Formula, Space group, System, Theory, Remark, Formation energy [eV]
In3Al5PAs7, R3m, "neutral Al-on-In antisite (site 1 of 3), 48-atom cell, from the pure elements", HSE06 hybrid DFT, doubtful: it includes the strain energy of another functional's geometry, -0.74
Pd₇Cu₂, "P3̄1m, no. 162", "neutral vacancy on the Cu sublattice, 27-atom cell, Pd-rich", HSE06 hybrid DFT, doubtful: it includes the strain energy of another functional's geometry, 1.22
ordered NbAs₀.₂₅P₀.₇₅, "Cm, no. 8", "neutral vacancy on the Nb sublattice (site 1 of 8), 32-atom cell, from the pure elements", r2SCAN+D3(BJ)+SOC, doubtful: it includes the strain energy of another functional's geometry, 4.64
Y₃Sc₄N₇, "R3̄m, no. 166", "neutral antisite Sc on the Y sublattice (site 2 of 2), 42-atom cell, from the pure elements", r2SCAN+D3(BJ), -, -0.45
γ-brass Ag₉In₄, -, "neutral Ag self-interstitial, 52-atom cell, Ag-rich", HSE06 hybrid DFT, doubtful: it includes the strain energy of another functional's geometry, 1.54
PbCdSnS₃, "P3m1, no. 156", "neutral antisite Cd on the Sn sublattice, 24-atom cell, from the pure elements", SOGGA, -, -0.07
ordered SnS₁.₆Se₀.₄, "P3̄m1, no. 164", "neutral antisite S on the Se sublattice, 45-atom cell, from the pure elements", r2SCAN+D3(BJ), -, -0.32
Zr₃MoRu₂Si₃, "Cm, no. 8", "neutral vacancy on the Si sublattice (next to 1 Mo, 2 Ru and 6 Zr), 27-atom cell, from the pure elements", PET-OMat-S (machine-learned potential), -, 3.57